Within DD-PBE0 on HSE06 geometries, the Ge_{Ga}–Nᵢ pair in α-gallium nitride (charge +1, spin 1/2, about C1 symmetry, nucleus: Ga with 4 N at 1.90 to 1.93 Å, 1.9 Å from the atom with the most spin) is found to have a ⁶⁹Ga quadrupole coupling constant of 23.6 MHz and a net spin within the atom's Voronoi cell of 0.011 electrons.

Within rev-vdW-DF2, SiH₃ on the Ni-precovered (7.8 atoms nm⁻²), Ni/Si-terminated NiSi(111) surface (1.16 nm² cell) (remark: an adsorbed state may be short-lived) is found to have an adsorbate net charge from Bader charge analysis of 0.10 e, a work function change upon adsorption, ΔΦ of 0.04 eV and a highest harmonic vibrational frequency of the adsorbate of 2130 cm-1.

Within DFT-r2SCAN, Ti_{Ir} in tetragonal iridium oxide (IrO₂) (space group P4₂/mnm, No. 136) (rich limits set by the pure elements or spontaneous vacancies, ignoring other compounds) (remark: not checked against measurements) is found to have a solution energy of Ti under Ir-rich conditions, relative to bulk Ti of -6.68 eV and a solution energy of Ti under O-rich conditions, relative to bulk Ti of -9.54 eV.

Within r²SCAN molecular dynamics, one impact of a neutral 75 eV Ar atom on fluorinated monoclinic HfO₂(1̄11) surface with 18.3 F atoms per nm² (incident along the normal, aimed at a point 0.1 Å from the highest atom, which is F, on a line that passes 0.08 Å from F 1.8 Å above the top and 0.69 Å from Hf at the top, slab at 0 K) (remark: one trajectory, not a mean) is found to have a total kinetic energy of the atoms remaining at the end of the 510 fs trajectory of 9.14 eV, a potential energy change at the end of the simulation (510 fs) of 18.01 eV and an energy dissipated by the damping representing the surrounding solid by the end of the 510 fs run of 21.63 eV.

the aqueous 1:1 reaction between [TiO(OH)₄]²⁻ and neutral C₄H₆O₅ yielding [Ti(C₄H₃O₅)(OH)₃]²⁻ with loss of 2 H₂O (ligand, in any protonation state: L-malate) was studied in DLPNO-CCSD(T)/CBS//B3LYP-D4 plus ωB97M-V/SMD solvation with no outer waters (remark: not checked against measurements, and ωB97M-V/SMD's mean absolute error on binding constants is 9.3 log units), where its log K at 25 °C equals 22.1.

Within HSE06 on r²SCAN geometries, an In atom (bonded to 6 O; to 5 O without the defect; 2.61 Å from the defect) at interstitial H (charge +1; as a hydroxyl; nearest metals Ga at 2.5 Å, In at 2.6 Å, Ga at 2.7 Å, Ga at 2.8 Å and In at 3.2 Å) in non-crystalline In-Ga oxide of metal composition In:Ga = 1:2 (remark: such values missed their lab check, which had only other elements; a learned potential made the glass) is found to have a QCC C_Q for In-115 of 343 MHz.

cubic zinc sulfide (ZnS) (space group F4̄3m, No. 216) (in tension along [111], other stresses relaxed) was studied in RPBE, where its true stress at 1% tensile strain equals 1.05 GPa, its true stress at 2.5% tensile strain equals 2.59 GPa, its true stress at 5% tensile strain equals 4.99 GPa, its true stress at 7.5% tensile strain equals 7.04 GPa, its true stress at 10% tensile strain equals 8.44 GPa and its true stress at 11.2% tensile strain equals 8.62 GPa.

Within r²SCAN ΔSCF, an O atom (neighbours Ga at 1.84 Å (which has 4 O), Ga at 1.89 Å (4 O), Ga at 1.95 Å (5 O); 2.71 Å from the defect) at an O vacancy (charge 0; the missing O was bonded to 3 Ga; nearest metals Ga at 1.5 Å, Ga at 1.8 Å, Ga at 2.4 Å, Ga at 2.9 Å and In at 3.6 Å) in non-crystalline In-Ga oxide of metal composition In:Ga = 1:5 (remark: not checked against measurements; a learned potential made the glass) is found to have an O 1s core-level binding energy shift relative to the O average in the defect-free film of 1.00 eV.

the gas-phase ligand exchange WH2F4 + BH3 → WH3F3 + BH2F was studied in ωB97X-D3(BJ), where its length of the reacting W–F bond in the first reactant equals 1.86 Å, its Mayer bond order (MBO) of the reactive W–F bond in the first reactant equals 1.04, its Hirshfeld atomic charge on tungsten in reactant 1 equals 0.83 e, its second reactant's reacting B–H bond length equals 1.20 Å, its BO_Mayer(B–H) of the reacting bond in reactant 2 equals 0.98 and its q_Hirshfeld(B) in reactant 2 equals 0.18 e.

The N_{O}–v_{Y} pair in cubic yttrium oxide (charge +1, spin 1/2, on the Y site with 6 O at a mean 2.28 Å, about C1 symmetry, nucleus: O with 1 N at 1.36 Å and 3 Y at 2.43 to 2.74 Å, 1.36 Å from the atom with the most spin, mean of 2 alike) was studied in r²SCAN on HSE06 geometries, where its eQV_zz/h at the ¹⁷O nucleus equals -11.5 MHz and its net spin within the atom's Voronoi cell equals 0.150 electrons.

one Mg atom on a perfect InSe monolayer without a substrate was studied in RPBE on r²SCAN+rVV10 geometries (remark: the same calculation in r2SCAN+rVV10 missed its lab check; may not be converged; a lower state that displaces an atom of the sheet isn't counted), where its adsorption energy at the most stable site, relative to the isolated atom (positive = bound) equals -0.02 eV.

Within HISS, Al on Ga's site near the interface of amorphous Al2O3 on amorphous InGaZnO4 (2.2 Å into the amorphous InGaZnO4 from interface 1, at a site bonded to 5 O) (remark: one site in one model; includes a wider rearrangement of the stack; involves a charge at which the stack's own anions bond to each other; the same calculation in HSE06 missed its lab check) is found to have a +2/0 CTL referenced to the VBM of amorphous InGaZnO₄ of 1.90 eV.

Within DFT-r2SCAN, Cu on Zn's site next to Na on Zn's site in wurtzite ZnO (space group P63mc) (charge -1, Cs symmetry, atom: the defect's Na, with 4 O as neighbours) is found to have a highest single-atom vibrational wavenumber with all other atoms frozen of 282 cm-1, a ν̃_E (intermediate-stiffness axis, all other atoms fixed) of 277 cm-1 and an Einstein wavenumber along the softest principal axis (all other atoms fixed) of 272 cm-1.

The reaction Mn(CH3COO)2* → Mn vacancy + Mn(CH3COO)2(g) at a top Mn atom (originally bonded to 5 Cl) on MnCl₂(101̄4) facet (1.58 nm² cell) was studied in RPBE//r²SCAN+rVV10 (remark: not checked against measurements), where its E_des(etch product) equals 0.33 eV.

Within ωB97M-V with measured sublimation enthalpies and rev-vdW-DF2's formation energy of the solid, the reaction Co(EtCp)2(g) + Al(CH3)3(g) → CoAl(s) + 19/9 cyclo[C(CHCH3)CHCHCHCH](g) + 11/18 H2(g) + 20/9 CH4(g) (remark: this method missed its lab check) is found to have a ΔH_rxn(298 K) of -0.39 eV.

The Cl_{O}–Si_{Al} pair in α-alumina (space group R3̄c, No. 167) (charge +1, spin 1/2, about C1 symmetry) was studied in r²SCAN on HSE06 geometries (remark: this charge is never the stable one), where its spin population summed over all Al atoms equals 0.04 electrons, its spin population summed over all Cl atoms equals 0.10 electrons, its spin population summed over all O atoms equals 0.33 electrons and its spin population summed over all Si atoms equals 0.52 electrons.

Within DD-r²SCAN, the v_{Se}–v_{Zn} pair in zinc-blende ZnSe (in its lowest form at each charge) (remark: not checked against measurements) is found to have a P_min (q = -2, EF at VBM), lowest principal value of the elastic dipole tensor Pij (P > 0 for expansion) of -18.6 eV, a second-largest principal value of the elastic dipole tensor Pij at q = -2 with the Fermi level at the valence band edge (positive sign for expansion) of -18.6 eV and a P1 in the -2 charge state for EF = Ev (elastic dipole principal values ordered P1 ≥ P2 ≥ P3, positive for dilatation of the crystal) of -11.4 eV.

Os_{Zr} in m-zirconia (charge 0, spin 1, about C1 symmetry, nucleus: Zr with 7 O at 2.05 to 2.26 Å, 3.19 Å from the atom with the most spin) was studied in DD-PBE0 on HSE06 geometries, where its net spin within the atom's Voronoi cell equals 0.002 electrons.

The reaction O-ZnMe* + O3 → O-Zn(OOOMe)* (oxidant's insertion; following O-H* + ZnMe2 → O-ZnMe* + CH4; the grafted Zn is bonded to one O of the surface) on α-cristobalite SiO₂(101) surface with a single-silanol density of 4.9 nm⁻² (1.63 nm² cell) was studied in transition-state theory on rev-vdW-DF2//r²SCAN+rVV10 (remark: not checked against measurements; a spin crossing wasn't calculated; one determinant describes ozone poorly), where its common logarithm of the barrier-crossing frequency per free site, in s⁻¹, from the gas at 1 Torr and 300 °C equals 4.8 and its common logarithm of the barrier-crossing frequency per free site, in s⁻¹, from the gas at 1 Torr and 400 °C equals 4.4.

Within ωB97M-V/C-PCM//B3LYP-D4, the aqueous cleavage of the Si-N bond of Si(OSi(OH)3)(OH)2-NHSiH3 (a cluster model of nitride with silica on it) by HO2⁻ (keeping its O-O bond) (3 further explicit waters, etchant at 1 mol/L, associative path) (remark: this method missed its lab check) is found to have a G(reactant complex) − G(separated reactants) at 25 °C of -29.2 kJ/mol, a G_rel of the 1st TS (forming Si–O bond, 25 °C, zero at separated reactants) of -0.1 kJ/mol, a ΔG for forming the first intermediate, an adduct, from the separate reactants at 25 °C of -17.4 kJ/mol, a Gibbs energy ΔG of transition state 2 (transfer of hydrogen) relative to the infinitely separated reactants at 25 °C of 13.4 kJ/mol, a ΔG(IM2) relative to isolated reactants (adduct, T = 25 °C) of -9.6 kJ/mol and a Gibbs energy ΔG of the Si–N bond-breaking transition state TS3 at 25 °C referenced to infinitely separated reactants of -6.2 kJ/mol.

Within r²SCAN with half a core hole, an O atom (neighbours Zn at 1.87 Å (which has 3 O), Zn at 1.90 Å (4 O), In at 2.07 Å (4 O)) in low-density a-InGaZnO₄ (ρ = 5.53 g/cm³) (defect-free, quenched sample 8, 1 eV broadening, energy scale calibrated to ZnO's measured peak) (remark: not checked against measurements; a learned potential made the glass) is found to have a peak absorption cross section at the oxygen K edge (1st peak out of 3) of 0.98 Mb, a peak absorption cross section at the oxygen K edge (2nd peak out of 3) of 0.61 Mb and a peak absorption cross section σ_peak at the oxygen K edge (3rd peak out of 3) of 0.60 Mb.

anatase TiO2 with 1 Y for Ti and 1 Cl for O in 16 formula units (lowest arrangement found, stress-free) was studied in DFT-PBEsol (remark: the same calculation in r2SCAN+rVV10 missed its lab check; the rutile cell can't hold a distortion that may lower it; these methods wrongly put other TiO2 phases below rutile), where its E − E_rutile equals -19.0 meV per formula unit.

an adsorbed titanium atom on freestanding single-layer WS₂ (2H phase) under a biaxial tensile strain of 2% was studied in dielectric-dependent range-separated hybrid r²SCAN (remark: such values missed their lab check), where its transition level ε(+1/+2) measured from the VBM equals 0.35 eV, its transition level ε(+1/+2) measured down from the CBM equals 2.07 eV, its (+2/+1) charge transition level relative to the vacuum level equals -5.97 eV, its transition level ε(0/+1) measured from the VBM equals 1.06 eV, its donor ionization energy (0/+1) equals 1.36 eV and its (+1/0) charge transition level relative to the vacuum level equals -5.26 eV.

Within RPBE on r²SCAN geometries, Mn in solid solution in hexagonal hafnium (Hf) (space group P6₃/mmc, No. 194) (remark: the same calculation in r2SCAN missed its lab check) is found to have an equilibrium Ea for interstitial diffusion, from the ground-state site of 1.57 eV.